First-principles data

formula, case, method, remark, result
bond-breaking step HCOOH* → COOH* + hydrogen adatom on iridium (211) with a preadsorbed CH₂CHCH₂ density of 1.8 nm⁻², slab area 1.09 × 10⁻¹⁴ cm² per cell, rev-vdW-DF2, not checked against measurements, ΔE_rxn (species adsorbed separately) -0.92 eV
clean rhodium (111) surface, "reaction NMe2* → NMe* + CH3* (ligand's decomposition on a metal; following HNMe2 → NMe2* + H), slab model with a 0.99 nm² lateral cell", RPBE//r²SCAN+rVV10, not checked against measurements; its electronic state is in doubt; r2SCAN+rVV10's magnetism here may be an artefact, ΔrE -0.14 eV; reaction energy into the product at the optimal site identified -0.24 eV
the reaction CHCCHCHC* → CCHCHCC* + H* on Al/Cu-terminated η2-CuAl(001) (axes b < c < a), -, rev-vdW-DF2, not checked against measurements, ΔE_rxn (species adsorbed separately) 0.37 eV
CH₄* → CH₃* + H* on the Sc/Si-terminated ScSi(010) surface (lattice constants c < a < b), -, optB88-vdW//rev-vdW-DF2, not checked against measurements, ΔE_rxn (species adsorbed separately) -0.05 eV